Computed values

r²SCAN run on SiO2 (space group P41212), (001) cleavage, α-cristobalite structure, cut between atomic planes 0.79 Å apart, with O outermost on both sides finished: density of broken bonds = 8.1 per nm², longitudinal elastic stiffness along the plane's normal = 50 GPa
r²SCAN run on ScN (space group Fm-3m), (110) cleavage, cut between atomic planes 1.59 Å apart, with Sc and N outermost on both sides finished: density of broken bonds = 28.0 per nm², longitudinal elastic stiffness along the plane's normal = 444 GPa